Computed values

Within ωB97M-V/SMD//B3LYP-D4, the first intermediate in the aqueous cleavage of the Hf-O bond of Hf(OH)3-OZr(OH)3 (a cluster model of doped or mixed HfO2) by F⁻ (3 further explicit waters, etchant at 1 mol/L, a path on which the metal first binds the new group; at this point: with the bond whole and a new group other than water on the metal) is found to have a bond order (Wiberg) of the Hf–O linkage to the departing fragment of 0.73, an IAO charge on the central Hf atom of 1.70 e, an IAO partial charge of the leaving oxygen atom of -0.86 e and a WBI of the newly formed Hf–F bond of 0.58.
Within ωB97M-V/SMD//B3LYP-D4, the second transition state in the aqueous cleavage of the Hf-O bond of Hf(OH)3-OTi(OH)3 (a cluster model of doped or mixed HfO2) by F⁻ (3 further explicit waters, etchant at 1 mol/L, a path on which the metal first binds the new group; at this point: H transfer) is found to have a bond order (Wiberg) of the Hf–O linkage to the departing fragment of 0.54, an IAO charge on the central Hf atom of 1.73 e and an IAO partial charge of the leaving oxygen atom of -0.86 e.
the second intermediate in the aqueous cleavage of the Hf-O bond of Hf(OH)3-OZr(OH)3 (a cluster model of doped or mixed HfO2) by HF2⁻ (3 further explicit waters, etchant at 1 mol/L, a path on which the metal first binds the new group; at this point: with the bond whole and a new group other than water on the metal) was studied in ωB97M-V/SMD//B3LYP-D4, where its bond order (Wiberg) of the Hf–O linkage to the departing fragment equals 0.76, its IAO charge on the central Hf atom equals 1.73 e and its IAO partial charge of the leaving oxygen atom equals -0.86 e.